{"compound": "Cd2ZnS3", "space_group": "P3m1", "system": "Al substituting for Zn, 1 in 4", "method": "LDA", "substitutional energy [eV]": 0.32}
{"compound": "Sc3AlN4", "space_group": "Pm-3m", "method": "LDA", "calculated energy gap [eV]": 0.19}